underdense amorphous InGaZnO4 of density 4.75 g/cm³, 10 non-hydroxyl O atoms (those within 4 Å of the defect) at interstitial H (charge -1; as a hydroxyl; nearest metals Zn at 2.6 Å, In at 2.7 Å, Ga at 2.7 Å, Zn at 2.8 Å and Ga at 2.9 Å) by DFT-r2SCAN (remark: not checked against measurements; a learned potential made the glass; metals trap two of the electrons, and in HSE06 such forms are almost never as stable as charge +1; includes a lasting rearrangement of the glass; without the cell's charged background, about 0.2 eV higher per unit of positive charge) => mean initial-state O 1s binding-energy shift (relative to the same atoms without the defect) -0.35 eV